Task: estimate the PBEsol result for the Ti-Mo-Bi compound Ti₂MoBi [P4/mmm, tetragonal].
Answer: average DOS within approximately ±0.4 eV of the Fermi level 0.766 states/eV per atom

Q: What does SOGGA give for a neutral V vacancy in TaNb2VN4 [P3m1] (32-atom cell)?
A: The average DOS within approximately ±0.4 eV of the Fermi level is 0.315 states/eV per atom, the spin polarisation near the Fermi level is 18.53 %, the total spin moment per cell is 1.412 μB and the maximum site-projected spin moment is 0.436 μB.

Q: What does HSE06 give for a neutral nickel vacancy (V_Ni) (next to 11 Ni and 1 Sb) in nickel antimonide (Ni₈Sb) [I4/mmm, tetragonal] (27-atom supercell)?
A: The average DOS within approximately ±0.4 eV of the Fermi level is 0.256 states/eV per atom, the spin polarisation near the Fermi level is -2.95 %, the total spin moment per cell is 17.97 μB and the maximum site-projected spin moment is 1.081 μB.

Task: estimate the PBEsol result for a neutral arsenic vacancy (V_As) in francium arsenide (Fr₃As) [P6₃/mmc, hexagonal] (24-atom supercell).
Answer: average DOS within approximately ±0.4 eV of the Fermi level 0.420 states/eV per atom